an α-In$_2$Se$_3$-type Ga$_2$S$_3$ monolayer (at -1% biaxial strain, in a form with both metals fourfold, on the polar form's lattice) was studied in DFT (r2SCAN) (remark: not checked against measurements), where its energy relative to the polar form equals 94.99 meV per 5-atom cell.

Within harmonic transition-state theory on optB88-vdW//rev-vdW-DF2, breakdown of RhH(CO)$_4$* into RhH(CO)$_3$* and CO* on an Rh(111) surface carrying a preadsorbed H layer of 9.9 atoms per nm² (slab area 1.01 × 10⁻¹⁴ cm² per cell) (remark: the same calculation in rev-vdW-DF2 missed its lab check on clean surfaces' barriers; an adsorbed state may be short-lived; it may split as it lands; may be too fast, as any rise to the separated fragments isn't counted) is found to have a log10 of the forward rate constant in s⁻¹ (200 °C) of 12.5, a log10 of the forward rate constant in s⁻¹ (300 °C) of 12.5 and a log10 of the forward rate constant in s⁻¹ (400 °C) of 12.5.

a 4-atom Ti cluster on β-Si3N4(10-10) with 4.5 NH2 and 4.5 NH per nm² (unreacted with the surface) was studied in r2SCAN+rVV10 (remark: this method missed its lab check; may include a change of the surface itself; rests on an intact structure that is metastable against reacting with the surface; the flat form isn't level), where its energy of the heaped or upright form less the flat-lying form equals -0.43 eV.

Within r2SCAN + transition-state theory, one F atom replacing one O atom in amorphous In-Ga-Zn oxide (In:Ga:Zn atomic ratio 1:1:2) (per-site values, averaged) (remark: a learned potential made the glass; not checked against measurements; a lower hop is often missed; one hop doesn't show how mobile it is) is found to have a log10 of the lowest-barrier hop's rate per second (charge +1, F moves to another place, at 100 °C) of -8.3, a log10 of the lowest-barrier hop's rate per second (charge +1, F moves to another place, at 250 °C) of -2.2 and a log10 of the lowest-barrier hop's rate per second (charge +1, F moves to another place, at 400 °C) of 1.3.

The band of the bend of NH bonded to three Al (the lower in wavenumber of 2 such; one mode per cell) at the reacting site before the step N-H* + MoO2Cl2 → N-MoO2Cl* + HCl on (10$\bar{1}$0) surface of AlN with one NH$_2$ group bonded to each outermost aluminum and one hydrogen atom to each outermost nitrogen (computational cell 0.9 nm² in area) was studied in r2SCAN+rVV10 (remark: not checked against measurements), where its infrared intensity (per cell, field normal to the surface) equals 1.0 km/mol.

A Si atom (bonded to 1 H at 1.46 Å and 3 O at 1.60 to 1.62 Å; bonded to the added H; 2.7 Å into the amorphous SiO2 from the interface) at interstitial H (charge -1; 4.1 Å into the amorphous SiO2 from the interface) in a stack of HfO$_2$ (monoclinic, (001) orientation) on SiO$_2$ (amorphous) was studied in hybrid DFT (HSE06) (remark: one small model of the interface), where its intrinsic-atomic-orbital (IAO) charge of Si (ground state) equals 1.59 e.

B2H6 adsorbed on bare In0.5Ga0.5As(110) (coverage 0.69 per nm², intact) was studied in r2SCAN+rVV10 (remark: the alloy is an ordered stand-in), where its net Bader charge on the adsorbate equals 0.00 e and its vacuum level shift on adsorption equals -0.20 eV.

Zn$_\text{Ga}$-v$_\text{As}$ in zinc blende gallium monoarsenide (charge -1, spin 1/2, about Cs symmetry, nucleus: Ga with 4 As at 2.45 to 2.46 Å, 4.14 Å from the atom with the most spin, mean of 2 alike) was studied in hybrid DFT (HSE06) (remark: this charge is never the stable one; the isotropic part lacks core polarization), where its isotropic ⁶⁹Ga hyperfine coupling a equals 146 MHz and its axial ⁶⁹Ga hyperfine coupling b (A∥ = a + 2b) equals 6.15 MHz.

the reaction Sc(Me-amd)Cp2* → ScCp2* + Me-amd* on Al/Sc-terminated Al3Sc(111) precovered with 2.0 Me-amd per nm² (2.03 nm² cell, Me-amd: N,N'-dimethylacetamidinate) was studied in harmonic transition-state theory on rev-vdW-DF2 (remark: this method missed its lab check on clean surfaces' barriers; may be too fast, as any rise to the separated fragments isn't counted), where its log10 of the forward rate constant in s⁻¹ (200 °C) equals -17.1, its log10 of the forward rate constant in s⁻¹ (300 °C) equals -12.5, its log10 of the forward rate constant in s⁻¹ (400 °C) equals -9.3 and its log10 of the reaction probability per collision from the gas (300 °C, if the layer doesn't block it) equals -24.4.

The reaction O-H* + SiH3(NiPr2) → O-SiH3* + HNiPr2 (first ligand exchange) on hydroxylated monoclinic HfO$_2$($\bar{1}$11) with 2.3 terminal and 2.3 bridging OH/nm² (slab model with a 1.31 nm² lateral cell) was studied in rev-vdW-DF2//r2SCAN+rVV10 (remark: not checked against measurements), where its adsorption energy before reaction (negative if bound) equals -0.81 eV, its reaction energy (from the separated reactants to the separated products) equals -0.87 eV and its reaction energy (from the separated reactants to the separated products, at the best site found) equals -0.77 eV.

the gas-phase dipolar dissociation e⁻ + MoCl$_5$(py) → MoCl$_5$⁻ + py⁺ + e⁻ (py: pyridine) was studied in r2SCAN-D4//ωB97X-D3(BJ) (remark: not checked against measurements), where its thermochemical threshold energy at 0 K equals 6.04 eV.

the CH$_3$CHCH$_3$* → CH$_3$CCH$_3$* + H* step on the (001) face of Al/Cu-terminated η2-CuAl, indexed with b < c < a was studied in harmonic transition-state theory on optB88-vdW//rev-vdW-DF2 (remark: the same calculation in rev-vdW-DF2 missed its lab check on barriers), where its log10 of the forward rate constant in s⁻¹ (200 °C) equals -1.1, its log10 of the forward rate constant in s⁻¹ (300 °C) equals 1.5, its log10 of the forward rate constant in s⁻¹ (400 °C) equals 3.3 and its log10 of the backward rate constant in s⁻¹ (300 °C, per site at unit coverages) equals 5.9.